Computed values

## CaBe2Ge2-type YIr2Si2
r2SCAN meta-GGA results
theoretical density: 10.61 g/cm^3
decomposition energy (negative if stable): 28 meV per atom
E_coh: 6.69 eV per atom
total DOS at the Fermi energy: 0.44 per eV per atom